Computed values

r2SCAN+rVV10 run on cubic GaRhVLi [F-43m] finished: static dielectric constant κ = 50
r2SCAN+D4 run on tetragonal ThC2N4 [I4/mmm] finished: static dielectric constant κ = 14
HSE06 run on rhombohedral BiAlO3 [R3c] finished: static dielectric constant κ = 41; vs experiment: static permittivity 94.2 (rhombohedral, ceramic, 298 K)
r2SCAN run on rhombohedral SnLiP [R3m] finished: static dielectric constant κ = 17